Ti interstitial in hydrogenated amorphous silicon carbonitride (a-SiCN:H, 39 at.% H), charge 0, mean over cells by r2SCAN (remark: not checked against measurements; the glass is a bond-switching model; a lower path may be missing) -> migration energy barrier to a distance of 10 Å, referenced to the lowest site 3.72 eV
interstitial Ge in amorphous MoN, relaxed from the largest voids, mean over sites by RPBE on r2SCAN geometries (remark: the same calculation in r2SCAN missed its lab check; a learned potential made the glass; single hops understate the barrier to diffusion) -> lowest single-hop migration barrier 1.37 eV
a-In–Ga–Zn–O with cation ratio In:Ga:Zn = 3:2:1, In atom (with a share of the trapped electrons; neighbours O at 2.11, 2.12 and 2.17 Å; nearest metal In at 2.90 Å; 3.02 Å from the defect) at interstitial H (charge -1; as a hydroxyl; nearest metals Ga at 2.4 Å, In at 2.5 Å, In at 2.8 Å, In at 3.0 Å and In at 3.6 Å) by LAK on r2SCAN geometries (remark: such values missed their lab check, which had only other elements; a learned potential made the glass; it may ionize in a larger cell; metals trap two of the electrons, and in HSE06 such forms are almost never as stable as charge +1) -> C_Q (e²qQ/h) of ¹¹⁵In 137 MHz, η (EFG) 0.64
a-In–Ga–Zn–O with cation ratio In:Ga:Zn = 1:2:1, O atom (neighbours Ga at 1.81 Å (which has 4 O), Zn at 1.83 Å (3 O), Zn at 1.96 Å (4 O); 2.87 Å from the defect) at an O vacancy (charge +2; the missing O was bonded to 1 In, 1 Ga and 1 Zn; nearest metals Zn at 2.4 Å, Ga at 2.8 Å, In at 2.9 Å, Ga at 3.1 Å and Ga at 3.2 Å), 1 eV broadening, energy scale calibrated to ZnO's measured peak by r2SCAN with half a core hole (remark: not checked against measurements; a learned potential made the glass) -> O K-edge absorption cross section at the 1st of 3 peaks 1.36 Mb, absolute height of the 2nd of 3 peaks in the oxygen K-edge absorption spectrum 1.07 Mb, oxygen K-edge X-ray absorption cross section at peak 3 of 3 0.47 Mb
otherwise hydrogen-terminated 4H-SiC(11-20) surface, reaction SiH3CH3(g) → SiH2CH3* + H* (dissociative adsorption; SiH2CH3 goes to the C atom and H to the Si atom) at two bonded surface atoms (bare Si and bare C), 1.07 nm² cell by transition-state theory on RPBE//r2SCAN+rVV10 (remark: r2SCAN+rVV10 missed its lab check on barriers) -> log_10 r for barrier crossing from the gas phase (r in s⁻¹ per unoccupied site, p = 1 Torr, T = 1100 °C) -0.1, log_10 r for barrier crossing from the gas phase (r in s⁻¹ per unoccupied site, p = 1 Torr, T = 1350 °C) 0.3, log_10 r for barrier crossing from the gas phase (r in s⁻¹ per unoccupied site, p = 1 Torr, T = 1600 °C) 0.5
monoclinic HfO2 (space group P21/c), interstitial Ag, charge +2, spin 1/2, about Ci symmetry, nucleus: Ag with 4 O at 2.07 Å and 2 Hf at 2.59 Å, part of the defect and with the most spin by PBEsol on HSE06 geometries (remark: transition-metal guests' couplings missed their lab check; the orbital term is left out, and may be large) -> b(¹⁰⁷Ag) (A∥ = a + 2b) 26.9 MHz
adsorbate-free AlN(10-10), ordered monolayer of the alcohol C12H26O (R-OH → RO* + H*, R = dodecyl, H* on a surface anion), 4.32 molecules per nm², 2 per cell by rev-vdW-DF2 -> no. of gauche bonds in tails 0 per cell, mean number of surface anchoring bonds 1 per molecule, average O–Al bond length (molecule–surface) 1.75 Å
ordered Mg0.125Zn0.875Se (space group F-43m, #216), point defect Ir(Mg), an ordered alloy by HSE06 -> dNN(Ir–Se) at q = +2 2.37 Å, off-center distance of the Ir dopant, charge state +2 0.08 Å, dNN(Ir–Se) at q = +1 2.39 Å, off-center distance of the Ir dopant, charge state +1 0.04 Å, dNN(Ir–Se) at q = 0 2.47 Å, off-center distance of the Ir dopant, charge state 0 0.00 Å
cleavage of the Mo–O bond by HF in water for the MoO2(OH)-OMoO2OH cluster model of MoO3, 1 further explicit water, etchant at 1 mol/L, a path on which the metal first binds the new group by LC-ωPBE-D3(BJ)/SMD//B3LYP-D4 (remark: this method missed its lab check; includes the metal's uptake of water; the metal may hold too few waters; forms with a further bridge, which can be much lower, were left out) -> reactant-complex free energy at 25 °C, referenced to the free reactants 20.4 kJ mol⁻¹, G(TS1) − G(separated reactants) for Mo–F bond formation with H transfer at 25 °C 29.2 kJ mol⁻¹, Gibbs energy with respect to the infinitely separated reactants of the intermediate with the bond intact and a new group other than water coordinated to the metal at 25 °C -17.6 kJ mol⁻¹, relative Gibbs energy of the post-reaction complex (25 °C, separated reactants as zero) 25.0 kJ mol⁻¹
otherwise clean GaAs(111)B-2×2, reaction C(CH3)3* → H* + CH2C(CH3)2(g) (β-hydride elimination; the group's β H atom goes to the As atom that bore the alkyl) at two atoms of one trimer (As-C(CH3)3 and bare As), 1.66 nm² cell by r2SCAN+rVV10 (remark: not checked against measurements; other bonds change too) -> desorption energy of the volatile product 0.33 eV
gaseous CoCp(chd), name: (1,3-cyclohexadiene)(cyclopentadienyl)cobalt by ωB97X-D3(BJ) -> smallest cobalt–carbon internuclear separation (central atom to ligand) 1.960 Å, max. central atom-ligand distance d(Co-C) 2.116 Å, Cp-Co-chd angle 176 degrees
amorphous InGaZnO4 (cooled at 3 K/ps), O atom (bonded to 3 In and 1 Ga; 3.85 Å from the defect) at an O vacancy holding one H (charge -1; as H on metal; the missing O was bonded to 1 In, 1 Ga and 1 Zn; nearest metals Zn at 1.7 Å, In at 2.0 Å, Ga at 2.6 Å, Ga at 3.4 Å and Ga at 3.6 Å) by r2SCAN (remark: such values missed their lab check; a learned potential made the glass; metals trap two of the electrons, and in HSE06 such forms are almost never as stable as charge +1) -> NQCC C_Q for ¹⁷O 1.91 MHz, η (EFG) 0.27
Th diffusion in the fcc Ir matrix, away from grain boundaries by PBEsol (remark: the same calculation in r2SCAN missed its lab check) -> Q = E_f + Em (E_f = 0 if no defect must form) 3.38 eV
hexagonal GeO2, point defect Ca(Ge) by HSE06 (remark: this charge state isn't settled) -> dNN(Ca–O) at q = +4 2.20 Å, off-center distance of the Ca dopant, charge state +4 2.21 Å, dNN(Ca–O) at q = +3 2.16 Å, off-center distance of the Ca dopant, charge state +3 2.04 Å, dNN(Ca–O) at q = 0 2.09 Å, off-center distance of the Ca dopant, charge state 0 1.67 Å
a-In–Ga–Zn–O with cation ratio In:Ga:Zn = 1:4:1, O atom (neighbours Zn at 1.88 Å (which has 4 O), Ga at 1.88 Å (4 O), Ga at 1.90 Å (5 O); 2.03 Å from the defect) at an O vacancy (charge +2; the missing O was bonded to 1 In, 2 Ga and 1 Zn; nearest metals Ga at 1.9 Å, Zn at 2.2 Å, In at 2.3 Å, Ga at 2.4 Å and Ga at 3.5 Å) by r2SCAN with half a core hole (remark: such values missed their lab check; a learned potential made the glass; includes a lasting rearrangement of the glass) -> shift in the O K-edge absorption threshold with respect to the same atom without the defect -0.09 eV, shift in the center of gravity of the O K-edge absorption relative to the same atom without the defect -0.03 eV
zincite (ZnO), point defect Li(Zn), charge -1 by r2SCAN + T-matrix (remark: not checked against measurements; the defect's scattering is probably a little low; a charged defect's resonance can depend on the cell's size) -> first (lowest) phonon-scattering resonance frequency, from phase shifts, whether sharp or broad 5.5 THz
non-crystalline In-Zn oxide of metal composition In:Zn = 5:1, O atom (of a hydroxyl; neighbours In at 2.24 Å (which has 6 O), In at 2.27 Å (6 O), In at 2.33 Å (6 O); H at 1.007 Å; 1.01 Å from the defect) at interstitial H (charge +1; as a hydroxyl; nearest metals Zn at 2.2 Å, In at 2.5 Å, In at 2.5 Å, Zn at 2.7 Å and In at 2.8 Å), 1 eV broadening, energy scale calibrated to ZnO's measured peak by r2SCAN with a full core hole (remark: not checked against measurements; a learned potential made the glass) -> O K-edge absorption cross section at the 1st of 3 peaks 0.90 Mb, absolute height of the 2nd of 3 peaks in the oxygen K-edge absorption spectrum 0.99 Mb, oxygen K-edge X-ray absorption cross section at peak 3 of 3 1.25 Mb
gas-phase dissociative ionization e⁻ + Sc(OH)(OEt)2 → Sc(OEt)2 + OH⁺ + 2 e⁻ by ωB97M-V//ωB97X-D3(BJ) (remark: not checked against measurements) -> thermochemical threshold Eth(0 K) 18.37 eV
non-crystalline In-Zn oxide of metal composition In:Zn = 1:3, O atom (bonded to 3 In; 2.98 Å from the defect) at interstitial H (charge +1; as a hydroxyl; nearest metals Zn at 2.4 Å, Zn at 2.5 Å, In at 2.6 Å, In at 2.7 Å and In at 2.7 Å) by r2SCAN (remark: not checked against measurements; a learned potential made the glass; without the cell's charged background, about 0.2 eV higher per unit of positive charge; with the core hole its sign may differ) -> initial-state O 1s core-level binding energy shift relative to the O average in the defect-free film -0.38 eV, O 1s binding energy shift in the initial-state approximation, relative to the same atom without the defect 0.14 eV
gas-phase reaction between OsO4 and CH3OH yielding the addition product OsO3(CH3O)(OH) by transition-state theory with Eckart tunneling on CCSD(T)//ωB97X-D3(BJ) (remark: not checked against measurements; may be far slower at low pressure; its basis overbinds saddles with such heavy atoms, so the barrier is probably too low) -> log10 of the high-pressure-limit rate constant (cm³ molecule⁻¹ s⁻¹) at 100 °C -27.2, log10 of the high-pressure-limit rate constant (cm³ molecule⁻¹ s⁻¹) at 200 °C -24.4, log10 of the high-pressure-limit rate constant (cm³ molecule⁻¹ s⁻¹) at 300 °C -22.5, log10 of the high-pressure-limit rate constant (cm³ molecule⁻¹ s⁻¹) at 400 °C -21.1
interstitial Rh in amorphous GeS2, charge -1, Fermi level at mid-gap, mean over cells' lowest sites by DD-PBE0 on r2SCAN geometries (remark: not checked against measurements; a learned potential made the glass; the guest binds to a flaw of the glass in some cells) -> solution energy relative to a free rhodium atom -4.99 eV
CH3NC(CH3)NCH2 adspecies on the Al termination of NiAl(100) by rev-vdW-DF2 -> change in zero-point energy upon adsorption 0.08 eV, Bader net charge Q_ads -1.66 e, adsorbate-induced work function change, one adsorbate per 1.0 nm² -0.84 eV, upper end of the adsorbate's harmonic vibrational spectrum 3061 cm-1
GaF3(01-12) at its sixfold site, reaction Ga* + F* + Ga(NMe2)3(g) → Ga(NMe2)* + GaF(NMe2)2(g) at a top Ga atom (originally bonded to 6 F), 2.01 nm² cell by HSE06-D3(BJ)//r2SCAN+rVV10 (remark: not checked against measurements; a state may be metastable) -> reaction energy of ligand uptake -0.44 eV
amorphous In-Ga-Zn oxide (In:Ga:Zn = 2:1:1), Zn atom (with a share of the trapped electrons; neighbours O at 1.88, 2.04 and 2.27 Å; nearest metal In at 2.80 Å; 1.6 Å from the defect) at an O vacancy with one H 2.6 Å away (charge -1; as H on metal; the missing O was bonded to 2 In and 2 Zn; the metals nearest to the vacant site are Zn at 1.6 Å, In at 1.9 Å, In at 2.1 Å, Zn at 2.5 Å and Zn at 3.5 Å) by LAK on r2SCAN geometries (remark: such values missed their lab check; a learned potential made the glass; metals trap two of the electrons, and in HSE06 such forms are almost never as stable as charge +1; the sign means little, as η is near 1) -> ⁶⁷Zn NQCC (C_Q) 27.0 MHz, η (EFG) 0.89
reconstructed, fluorinated β-Ga2O3(010) surface with both terminal and bridging F, in which 2.2 O per nm² have each been replaced by 2 F, 1.37 nm² cell by rev-vdW-DF2//r2SCAN+rVV10 (remark: a rebuilt layer, which a real surface needn't reach) -> shift of the vacuum level from the unmodified surface, relative to the potential deep in the slab -0.17 eV
vapor-phase conversion of W(CH3)6 and Si2H6 into WH(CH3)5 and CH3SiH2SiH3 by exchange of ligands by ωB97X-D3(BJ) -> ΔS_rxn at 298 K and 1 bar 32.2 J/(mol K), ΔZPVE from reactants to products 0.8 kJ mol⁻¹
Pt(111) with adsorbed CH2CHC by RPBE//rev-vdW-DF2 (remark: the same calculation in rev-vdW-DF2 missed its lab check) -> formation energy relative to CH4(g) and H2(g) 3.75 eV
OH-covered a-Ta2O5 with 4.7 OH nm⁻², reaction O-H* + O-Hf(NEtMe)3* → (O)2Hf(NEtMe)2* + HNEtMe (later ligand exchange; following O-H* + Hf(NEtMe)4 → O-Hf(NEtMe)3* + HNEtMe; the grafted Hf is bonded to one O and one OH of the surface), 1.27 nm² cell by ωB97M-V//r2SCAN+rVV10 (remark: not checked against measurements; may be largely strain; one patch of a glass that a learned potential made) -> reaction energy to the separated products -0.26 eV, reaction energy ΔE before by-product desorption, products adsorbed -1.33 eV, desorption energy of the volatile product 1.07 eV
non-crystalline Ga-Zn oxide of metal composition Ga:Zn = 1:5, O atom (neighbours Zn at 1.98 Å (which has 4 O), Zn at 2.02 Å (4 O), Zn at 2.10 Å (3 O), Zn at 2.16 Å (4 O), Zn at 2.30 Å (4 O); 2.86 Å from the defect) at an O vacancy (charge 0; the missing O was bonded to 4 Zn; nearest metals Zn at 1.5 Å, Zn at 1.5 Å, Zn at 1.9 Å, Zn at 2.4 Å and Zn at 3.4 Å), 1 eV broadening, energy scale calibrated to ZnO's measured peak by r2SCAN with half a core hole (remark: such values missed their lab check; a learned potential made the glass) -> X-ray absorption onset E_onset at the O K edge (0.25 Mb criterion) 531.09 eV, centre of gravity of the oxygen K-edge X-ray absorption spectrum over 528–548 eV 538.59 eV, oxygen K-edge absorption peak energy (1st of 3 peaks) 534.2 eV, photon energy of O K-edge absorption peak 2 of 3 538.1 eV, O K-edge absorption peak energy (3rd of 3 peaks) 546.9 eV
OH adsorbed on GaN(10-10), with one OH on each top Ga and one H on each top N, coverage 1.01 per nm², intact by r2SCAN+rVV10 (remark: at best metastable, as a reacted form is lower in r2SCAN+rVV10) -> sum of the net atomic Bader charges over the adsorbate -0.11 e, shift in the local vacuum level above the surface upon adsorption 0.13 eV, absolute Hirshfeld spin moment of the adsorbate 0.88 μ_B
Te-substituted AlAs (F-43m, 3.12% Te occupancy on the As site, 6.8×10²⁰ cm⁻³), periodic array of neutral dopants, at the undoped r2SCAN lattice, no spin-orbit coupling by r2SCAN (remark: not checked against measurements) -> EF − EC (undoped host with the same number of electrons in jellium) 0.330 eV
cubic Y2O3 (space group Ia-3), Ca on Y's site next to F on O's site, charge +1, spin 1/2, on the Y site with 6 O at a mean 2.28 Å, about C1 symmetry, nucleus: Y with 6 O at 2.22 to 2.31 Å, 2.31 Å from the atom with the most spin by HSE06 (remark: the isotropic part lacks core polarization) -> smallest-magnitude principal value of the ⁸⁹Y hyperfine tensor 6.90 MHz, yttrium-89 principal hyperfine coupling of intermediate magnitude 7.55 MHz, ⁸⁹Y hyperfine A-tensor eigenvalue of largest magnitude 7.68 MHz